[MACE-MPA-0 (machine-learned potential)] Ti4HgPbC2 (P-6m2, #187), -1% (11-20) biaxial strain: energy relative to the unstrained cell = 2.544 meV/atom, mean in-plane stress, positive in tension = -2.678 GPa
[PET-OMat-S+D3(BJ) (machine-learned potential)] BaSrHfZrO6 (Pmmm, #47), uniaxial strain ∥ [001]: +1%: energy relative to the unstrained cell = 1.057 meV/atom, uniaxial stress, positive in tension = 2.321 GPa
[GGA-PBEsol] Cd2HgZnS4 (P3m1, #156), uniaxial strain ∥ [11-20]: -3%: energy relative to the unstrained cell = 3.738 meV/atom, uniaxial stress, positive in tension = -1.615 GPa
[Tersoff (force field)] orthorhombic tridymite (SiO2) (C2221, #20), uniaxial strain ∥ [010]: +2%: energy relative to the unstrained cell = 1.799 meV/atom, uniaxial stress, positive in tension = 1.889 GPa
[DFT-LDA] 4H-Ge (P63/mmc), +3.38% shear strain between [1-100] and [0001]: energy relative to the unstrained cell = 3.633 meV/atom, shear stress = 1.556 GPa
[PET-OMAD-S (machine-learned potential)] Ge3Si3N8 (Cc, #9), (100) biaxial strain, ε∥ = -1.5%, ε⊥ = 0: energy relative to the unstrained cell = 7.582 meV/atom, mean in-plane stress, positive in tension = -7.226 GPa
[GGA-PBEsol] NaLi2F3 (P2/m, #10), (010) biaxial strain, ε∥ = +1%, ε⊥ = 0: energy relative to the unstrained cell = 0.395 meV/atom, mean in-plane stress, positive in tension = 1.461 GPa
[PET-OMat-S (machine-learned potential)] Ni2GeSi (Pmm2, #25), uniaxial strain ∥ [100]: +1.6%: energy relative to the unstrained cell = 0.190 meV/atom, uniaxial stress, positive in tension = 0.319 GPa
[GGA-PBE] Ba2TiSnO6 (P4/mmm, #123), (001) biaxial strain, ε∥ = +1%, ε⊥ = 0: energy relative to the unstrained cell = 2.614 meV/atom, mean in-plane stress, positive in tension = 3.262 GPa
[Buckingham (force field)] TiO2 (P3221, #154), -1.2% (11-20) biaxial strain: energy relative to the unstrained cell = 1.085 meV/atom, mean in-plane stress, positive in tension = -0.662 GPa
[PBE+D3(BJ)] HfSnS2Se2 (Pm), -1% uniaxial strain along [001]: energy relative to the unstrained cell = 0.742 meV/atom, uniaxial stress, positive in tension = -0.961 GPa
[MACE-MPA-0 (machine-learned potential)] Ba3TaTi2O9 (P4/mmm, #123), uniaxial strain ∥ [110]: +1%: energy relative to the unstrained cell = 1.007 meV/atom, uniaxial stress, positive in tension = 2.361 GPa
[GGA-PBE] Y4Pd4AlBi (P4/m, #83), uniaxial strain ∥ [100]: -1.5% (remark: doubtful): energy relative to the unstrained cell = 1.251 meV/atom
[Tersoff (force field)] GeSi13 (R3m, #160), +1% (0001) biaxial strain: energy relative to the unstrained cell = 2.638 meV/atom, mean in-plane stress, positive in tension = 2.064 GPa
[PBE+D3(BJ)] WSTe (R3m, #160), +0.5% (0001) biaxial strain: energy relative to the unstrained cell = 0.651 meV/atom, mean in-plane stress, positive in tension = 1.075 GPa
[SevenNet-l3i5 (machine-learned potential)] tetragonal BaTiO3 (P4mm), +2.4% uniaxial strain along [110]: energy relative to the unstrained cell = 5.222 meV/atom, uniaxial stress, positive in tension = 5.204 GPa
[MACE-MPA-0 (machine-learned potential)] InGaN2 (P3m1), -0.5% uniaxial strain along [11-20]: energy relative to the unstrained cell = 0.175 meV/atom, uniaxial stress, positive in tension = -0.801 GPa
[PET-OMat-S (machine-learned potential)] NaSb (P4/mmm), +1% biaxial strain in the (001) plane: energy relative to the unstrained cell = 1.016 meV/atom, mean in-plane stress, positive in tension = 0.615 GPa
[GFN1-xTB (tight binding)] tsumoite (BiTe), +0.8% (0001) biaxial strain: energy relative to the unstrained cell = 0.620 meV/atom, mean in-plane stress, positive in tension = 0.395 GPa
[PET-MAD-S 1.6 (machine-learned potential)] NbTa5IrPt (Pmm2, #25), -1% (100) biaxial strain: energy relative to the unstrained cell = 4.001 meV/atom, mean in-plane stress, positive in tension = -3.870 GPa
[rev-vdW-DF2] ilmenite-type CaSnO3, uniaxial strain ∥ [0001]: -0.5%: energy relative to the unstrained cell = 0.149 meV/atom, uniaxial stress, positive in tension = -0.685 GPa
[PET-MAD-S 1.6+D3(BJ) (machine-learned potential)] InTe (P63/mmc, #194), -3.6% (0001) biaxial strain: energy relative to the unstrained cell = 21.42 meV/atom, mean in-plane stress, positive in tension = -2.858 GPa
[GGA-PBE] YScInN3 (I4mm, #107), -3% (100) biaxial strain: energy relative to the unstrained cell = 28.04 meV/atom, mean in-plane stress, positive in tension = -11.70 GPa
[GFN1-xTB (tight binding)] LiBi8InTe14 (P2/m, #10), uniaxial strain ∥ [010]: -4.5%: energy relative to the unstrained cell = 5.789 meV/atom, uniaxial stress, positive in tension = -1.333 GPa
[GGA-PBEsol] YSc4AlN6 (P4mm, #99), +1% (001) biaxial strain: energy relative to the unstrained cell = 2.522 meV/atom, mean in-plane stress, positive in tension = 3.741 GPa
[GGA-PBE] Al2PAs (R3m), -2.4% biaxial strain in the (0001) plane: energy relative to the unstrained cell = 14.06 meV/atom, mean in-plane stress, positive in tension = -4.362 GPa
[GGA-PBE] WZ GaAs, +2.4% (0001) biaxial strain: energy relative to the unstrained cell = 11.88 meV/atom, mean in-plane stress, positive in tension = 3.138 GPa
[MACE-MPA-0 (machine-learned potential)] double perovskite Sr2CuTeO6, +2.4% (001) biaxial strain: energy relative to the unstrained cell = 3.734 meV/atom, mean in-plane stress, positive in tension = 1.312 GPa
[PET-OMAD-S (machine-learned potential)] Na2O (Pnma, #62), uniaxial strain ∥ [100]: +3%: energy relative to the unstrained cell = 2.831 meV/atom, uniaxial stress, positive in tension = 2.265 GPa
[r²SCAN] TaN (I41md, #109), -1% (110) biaxial strain: energy relative to the unstrained cell = 5.446 meV/atom, mean in-plane stress, positive in tension = -8.258 GPa
[PET-OMAD-S (machine-learned potential)] HfZrN2 (P-6m2, #187), uniaxial strain ∥ [1-100]: -2.25%: energy relative to the unstrained cell = 7.265 meV/atom, uniaxial stress, positive in tension = -8.922 GPa
[GGA-PBE] Cd2SeTe (P3m1), +3% biaxial strain in the (0001) plane, other dimensions held (remark: doubtful): energy relative to the unstrained cell = 14.20 meV/atom